{"formula": "C", "sg": "Fd-3m", "case": "pair made of oxygen at a substitutional site and boron at a substitutional site, charge -2, spin 1/2, about C1 symmetry, nucleus: C with 4 C at 1.47 to 1.55 Å, 1.47 Å from the atom with the most spin, the higher in isotropic coupling's size of 2 such", "xc": "DD-PBE0 on HSE06 geometries", "isotropic ¹³C hyperfine coupling a [MHz]": -24.1, "axial ¹³C hyperfine coupling b (A∥ = a + 2b) [MHz]": 1.03, "net spin on the atom (in its Voronoi cell) [electrons]": -0.003}